Simulation summary

We ran optB88-vdW//rev-vdW-DF2 on bond scission in SiHI2* yielding SiI2* + H* on Si-terminated Mo3Si(110) after adsorption of an additional 11.8 Si atoms nm⁻² (1.35 nm² surface supercell) (remark: not checked against measurements; the surface itself rearranges; an adsorbed state may be short-lived) and found that its surface reaction energy ΔE, each adsorbate in its own cell is -0.25 eV. When *H2O → *OH + *H on Rh(211) predosed with oxygen to 7.5 atoms nm⁻² (1.07 nm² surface supercell) is calculated with optB88-vdW//rev-vdW-DF2 (remark: not checked against measurements), the surface reaction energy ΔE, each adsorbate in its own cell is 0.21 eV. When BH3* → BH2* + H*, Ru(0001), 3.1 Me-amd nm⁻² precoverage (1.59 nm² cell, Me-amd: N,N'-dimethylacetamidinate) is calculated with optB88-vdW//rev-vdW-DF2 (remark: not checked against measurements), the surface reaction energy ΔE, each adsorbate in its own cell is 0.02 eV. We ran rev-vdW-DF2 on cyclo[C(CH3)(SiH3)CHCHCHCH](ads) → cyclo[C(CH3)(SiH2)CHCHCHCH](ads) + H(ads) on Si-terminated HfSi(210) (axis convention b < c < a) (remark: not checked against measurements) and found that its surface reaction energy ΔE, each adsorbate in its own cell is 0.07 eV. We ran RPBE//rev-vdW-DF2 on SiF2I2* → SiF2I* + I* on the Si-terminated Mo5Si3(110) surface (remark: not checked against measurements) and found that its surface reaction energy ΔE, each adsorbate in its own cell is -1.63 eV. When the reaction La-O + CH3OH → La-OCH3 + H-O of one molecule with one La-O bond in La2O3 glass (averaged over 2 representative bonds) is calculated with r2SCAN+rVV10 (remark: this method missed its lab check on reaction energies; a learned potential made the glass; the search is unsure in glasses with a metal; many such bonds gave no path; at some sites the attacked bond doesn't fully break; at some sites the search may have missed a lower form), the product-state energy with the free molecule plus empty glass as the zero of energy (negative = more stable) is 0.37 eV. When the reaction Ru(C6H6)* → Ru* + C6H6* on Al/Ru-terminated RuAl(110) is calculated with RPBE//rev-vdW-DF2 (remark: this method puts whole depositions too far uphill), the surface reaction energy ΔE, each adsorbate in its own cell is 1.08 eV. We ran r2SCAN+rVV10//rev-vdW-DF2 on the reaction Hf(N(CH3)2)4(NH)* → Hf(HN(CH3)2)(N(CH3)2)3N* on Hf/N-terminated HfN(100) (remark: this method puts whole depositions too far uphill) and found that its surface reaction energy ΔE, each adsorbate in its own cell is 0.81 eV. We ran optB88-vdW//rev-vdW-DF2 on HCO* → CO* + H* on the Al-terminated Ni2Al3(10-11) surface (remark: not checked against measurements) and found that its surface reaction energy ΔE, each adsorbate in its own cell is 1.00 eV. We ran optB88-vdW//rev-vdW-DF2 on the reaction Al(CH3)3Cl* → Al(CH3)3* + Cl* on Ni(111) (remark: this method puts whole depositions too far uphill; a bond is so stretched that an adsorbate may be little more than its pieces) and found that its surface reaction energy ΔE, each adsorbate in its own cell is -0.13 eV. When the reaction Ir(MeCp)(cod)* + O* → Ir(cyclo[CH2CH2CHCHCH2CHCHCH])(MeCp)* + OH* on Ir(100) (cod: 1,5-cyclooctadiene) is calculated with optB88-vdW//rev-vdW-DF2 (remark: this method puts whole depositions too far uphill; an adsorbate's ring lies on the surface, and has nearly left its metal; close to its periodic image, so may depend on the cell's size), the surface reaction energy ΔE, each adsorbate in its own cell is -3.18 eV. When the reaction iPr-dad* → CH3CH(CH3)NCHCNCH(CH3)CH3* + H* on Co/Si-terminated CoSi2(110) (iPr-dad: 1,4-diisopropyl-1,4-diazabutadiene) is calculated with RPBE//rev-vdW-DF2 (remark: not checked against measurements), the surface reaction energy ΔE, each adsorbate in its own cell is -0.34 eV. We ran RPBE//r2SCAN+rVV10 on the reaction WF5* → WF4* + F* (further dissociation; following WF6 → WF5* + F*; the grafted W is bonded to one N of the surface) on clean TiN(100) (surface cell area 1.16 nm²) (remark: not checked against measurements; its electronic state is in doubt) and found that its ΔrE is 0.41 eV and its E_rxn to the product, at the best site located is 0.48 eV. We ran r2SCAN+rVV10 on the reaction Se-Se + HCl → Se-Cl + H-Se of one molecule with one Se-Se bond in As2Se3 glass (at one 2.35 Å bond picked for a low transition state and for a low product, with the attacked Se bonded to 1 Se and 1 As, and the leaving Se to 1 Se and 1 As at an angle of 92° to the bond) (remark: this method missed its lab check on reaction energies; a learned potential made the glass) and found that its product-state energy with the free molecule plus empty glass as the zero of energy (negative = more stable) is 0.26 eV. We ran rev-vdW-DF2 on the reaction Al(CH3CH(CH2)CH3)I* → Al(CH3CH(CH2)CH3)* + I* on Al/Cu-terminated θ-CuAl2(101) (remark: this method puts whole depositions too far uphill) and found that its surface reaction energy ΔE, each adsorbate in its own cell is -0.10 eV. We ran RPBE//rev-vdW-DF2 on the reaction AlF2I* → AlF2* + I* on Al-terminated D023-ZrAl3(110) (remark: this method puts whole depositions too far uphill) and found that its surface reaction energy ΔE, each adsorbate in its own cell is -0.06 eV. When the reaction Si-O + HBr → Si-Br + H-O of one molecule with one Si-O bond in amorphous Si36F8O68 representing fluorosilicate glass (SiOF) with 7 at.% F (lowest-lying among such bonds considered) is calculated with r2SCAN+rVV10 (remark: this method missed its lab check on reaction energies; the glass is a bond-switching model), the product-state energy with the free molecule plus empty glass as the zero of energy (negative = more stable) is -0.20 eV. We ran RPBE//r2SCAN+rVV10 on the reaction Ga(CH3)3(g) → Ga(CH3)2* + CH3* (dissociative adsorption) at the two atoms of one dimer (bare Ge and bare Ge) on Cl/Ge(001)-(2×1), Cl-covered everywhere but the reaction site (surface cell area 2.56 nm²) (remark: not checked against measurements) and found that its E(product) − E(separated reactants) is -1.26 eV. When the reaction cyclo[CH(SiH)CHCHCHCH]* → cyclo[CH(Si)CHCHCHCH]* + H* on Si/Ti-terminated C54-TiSi2(131) (axes a < b < c) is calculated with r2SCAN+rVV10//rev-vdW-DF2 (remark: not checked against measurements), the surface reaction energy ΔE, each adsorbate in its own cell is 0.01 eV. When the reaction Si-O + CH3OH → Si-OCH3 + H-O of one molecule with one Si-O bond in organosilicate glass (SiCOH) with 25% of its bridges as Si-CH2-Si (Si32C16O48H32 model) (attack at the Si of one SiO3C1 unit, 1.64 Å bond picked for low saddle-point energy, leaving O shared by 2 Si with a bridging angle of 131°) is calculated with PBE0-D3(BJ) on r2SCAN+rVV10 geometries (remark: the same calculation in r2SCAN+rVV10 missed its lab check on reaction energies; the glass is a bond-switching model), the product-state energy with the free molecule plus empty glass as the zero of energy (negative = more stable) is 0.34 eV. When the reaction SiHCl2* → SiHCl* + Cl* (decomposition of an adsorbed fragment; the group's Cl moves to a surface Ge atom that is three or more bonds from its site, and its Si atom bonds to a surface Ge atom that is two bonds from its site) at the two atoms of one dimer (Ge-SiHCl2 and Ge-H) on (001)-(2×1) surface of Si with a Ge surface layer one atom thick, clean away from the reaction site (surface cell area 2.36 nm²) is calculated with rev-vdW-DF2//r2SCAN+rVV10 (remark: not checked against measurements; the reference surface relaxed to a lower form), the ΔrE is 0.44 eV and the E_rxn to the product, at the best site located is 0.09 eV. When the reaction AlCpCl2* → AlCpCl* + Cl* on Al-terminated NiAl(100) is calculated with RPBE//rev-vdW-DF2 (remark: this method puts whole depositions too far uphill; an adsorbate's ring lies on the surface, and has nearly left its metal), the surface reaction energy ΔE, each adsorbate in its own cell is -0.05 eV. When SiClI* dissociation to SiI* and Cl* on Mo/Si-terminated t-MoSi2(110) is calculated with optB88-vdW//rev-vdW-DF2 (remark: not checked against measurements), the surface reaction energy ΔE, each adsorbate in its own cell is -0.15 eV. We ran RPBE//rev-vdW-DF2 on the CH3CH2CHC* → CH3CHCHC* + H* step on the (001) face of Al/Cu-terminated η2-CuAl, indexed with b < c < a (remark: not checked against measurements) and found that its surface reaction energy ΔE, each adsorbate in its own cell is 0.24 eV. We ran r2SCAN+rVV10//rev-vdW-DF2 on H loss from surface-bound AlH2(acac) on Mo(110), yielding AlH(acac)* and H* (acac: acetylacetonate) (remark: this method puts whole depositions too far uphill) and found that its surface reaction energy ΔE, each adsorbate in its own cell is -0.43 eV. When the reaction P-O + HCl → P-Cl + H-O of one molecule with one P-O bond in BPSG oxide with atomic ratios B/Si = 3/14 and P/Si = 2/14 (simulation cell Si28B6P4O75) (for one 1.56 Å P–O bond chosen for a low-energy transition state, attacked P bonded to 4 O, leaving O bonded to 1 P and 1 Si with a bond angle of 134°) is calculated with PBE0-D3(BJ) on r2SCAN+rVV10 geometries (remark: the same calculation in r2SCAN+rVV10 missed its lab check on reaction energies; the glass is a bond-switching model), the product-state energy with the free molecule plus empty glass as the zero of energy (negative = more stable) is 0.69 eV. We ran rev-vdW-DF2 on the elementary step Si2H6* → SiH3SiH2* + H* on the Co/Si-terminated CoSi(100) surface precovered by 0.6 iPr-dad nm⁻² (1.56 nm² cell, iPr-dad: 1,4-diisopropyl-1,4-diazabutadiene) (remark: not checked against measurements; it may split as it lands) and found that its surface reaction energy ΔE, each adsorbate in its own cell is -0.68 eV. We ran r2SCAN+rVV10 on the etch step (*Si)(*SiH)2Si• + Br2(g) → (*Si)(*SiH)2SiBr + Br(g) (the dangling bond taking Br from Br2) on Si(110), with one H on each top Si atom (1.25 nm² cell) (remark: not checked against measurements; without the halogen atom's spin-orbit coupling) and found that its reaction energy from separated reactants to separated products is -1.42 eV and its reaction energy from separated reactants to adsorbed products is -1.92 eV. We ran PBE0-D3(BJ) on r2SCAN+rVV10 geometries on the reaction Si-C + HCl → Si-Cl + H-C of one molecule with one Si-C bond in hydrogenated amorphous silicon-carbon alloy (a-SiC:H) with 42 at.% H (model composition Si40C44H60) (one representative site: d(Si–C) = 1.88 Å, attacked Si neighbors 4 C, leaving C neighbors 2 H + 2 Si, ∠Si–C–X = 107°, 108°, 111° from this bond) (remark: the same calculation in r2SCAN+rVV10 missed its lab check on reaction energies; the glass is a bond-switching model) and found that its product-state energy with the free molecule plus empty glass as the zero of energy (negative = more stable) is 1.00 eV. We ran r2SCAN+rVV10//rev-vdW-DF2 on the reaction H2* → 2 H* on Al/Co-terminated CoAl(110) precovered with 7.7 CH3 per nm² (0.91 nm² cell) (remark: not checked against measurements; it may split as it lands; the slab's lower magnetic state isn't used) and found that its surface reaction energy ΔE, each adsorbate in its own cell is -1.18 eV. When decomposition of adsorbed Pt(CH3)(CO) to adsorbed Pt(CO) and adsorbed CH3 on the Pt(111) surface is calculated with optB88-vdW//rev-vdW-DF2 (remark: this method puts whole depositions too far uphill), the surface reaction energy ΔE, each adsorbate in its own cell is -0.11 eV. We ran HSE06-D3(BJ)//r2SCAN+rVV10 on the etch step (*N)2(*NH)Si(SH) + HF(g) + H2O(g) → (*N)2SiF(SH) + *NH2 + H2O(g) (HF breaking the Si-N back bond (to *NH), with H2O as the proton's relay) on β-Si3N4(0001) (NH2: 6.0 nm⁻², NH: 6.0 nm⁻²) (1.50 nm² supercell) (remark: not checked against measurements; the path runs on past a lower adduct) and found that its reaction energy from separated reactants to separated products is 1.43 eV, its reaction energy from separated reactants to adsorbed products is 0.88 eV and its energy required to desorb the volatile reaction product is 0.55 eV.